DFT results

Formula, Case, Method, Remark, Result
La-substituted wurtzite Al₀.₇₅Sc₀.₂₅N (16.7% cation-site substitution), "stress-free, one quasi-random Al28Sc12La8N48 cell, single domain", r2SCAN+rVV10, this method missed its lab check, "piezoelectric constant d33 17.5 pm/V; piezoelectric constant d31 -7.7 pm/V; piezoelectric constant d15 -8.7 pm/V; piezoelectric constant d33,f of a clamped film (along c) 9.25 pm/V"
amorphous-phase Ga₂O₃, "O atom (bonded to 3 Ga; 2.66 Å from the defect) at an O vacancy (charge 0; the missing O was bonded to 3 Ga; nearest metals Ga at 1.3 Å, Ga at 1.7 Å, Ga at 2.4 Å, Ga at 3.3 Å and Ga at 3.7 Å)", r²SCAN, such values missed their lab check; a learned potential made the glass, quadrupole coupling C_Q of ¹⁷O 5.21 MHz; field-gradient asymmetry η 0.18
a-HfO₂ with a surface OH coverage of 6.7 per nm², "inhibitor layer of methanesulfonic acid (bound by MeSO3H + OH* → CH3SO3* + H2O), 1.19 nm² cell", ωB97M-V//r2SCAN+rVV10, r2SCAN+rVV10 missed its lab check on layers' densities and losses; one patch of a glass that a learned potential made, saturation coverage (until sites run out or further molecules gain over 1.2 eV less than the first) 4.2 molecules per nm²
isolated P adatom on the bare InP(110) surface, -, HSE06//r2SCAN+rVV10, the same calculation in r2SCAN+rVV10 missed its lab check on barriers, hopping diffusion barrier in the easiest direction 0.742 eV; hopping diffusion barrier in the second easiest direction 0.940 eV
"InGaZnO₄ (amorphous, quench rate = 3 K/ps)", "O atom (neighbours Zn at 1.99 Å (which has 4 O), Zn at 2.00 Å (4 O), Ga at 2.06 Å (5 O), In at 2.25 Å (5 O); 2.3 Å from the defect) at an O vacancy (charge +2; the missing O was bonded to 1 In, 1 Ga and 2 Zn; nearest metals Zn at 1.8 Å, Zn at 1.8 Å, Ga at 2.7 Å, In at 3.0 Å and Zn at 3.0 Å)", LAK with a full core hole on r2SCAN geometries, such values missed their lab check; a learned potential made the glass; includes a lasting rearrangement of the glass, shift of the onset of the O K-edge absorption (relative to the same atom without the defect) -0.17 eV; shift of the centroid of the O K-edge absorption (relative to the same atom without the defect) -0.24 eV
Si₀.₅Ge₀.₅(100)-(2×1) with the dangling bond of every dimer atom saturated by one H, "Hf atom (in C6H18HfN3; bonded to 3 N, and to Si of the surface) of the adsorbed product of the step Si-H* + Hf(NMe2)4 → Si-Hf(NMe2)3* + HNMe2, coverage 0.82 per nm²", PBEsol ΔSCF on r2SCAN+rVV10 geometries, not checked against measurements; one random arrangement of the alloy; the product may have lower forms; less sure for a transition metal in a compound, core-level Hf 4f7/2 binding-energy shift (relative to Hf bonded to 4 N in gaseous Hf(NMe2)4) -0.17 eV
SiHMe3 adsorbed on amorphous SiO2 with 4.1 Si-CH3 per nm², "coverage 0.69 per nm², intact", r2SCAN+rVV10, "one small patch, and a learned potential made the glass", deformation energy of the surface 0.04 eV; deformation energy of the adsorbate 0.01 eV; interaction energy of the deformed adsorbate and surface -0.47 eV; nonlocal dispersion term of the adsorption energy -0.41 eV
gaseous RuF4, name: ruthenium tetrafluoride, ωB97M-V//ωB97X-D3(BJ), -, ground-state spin multiplicity 5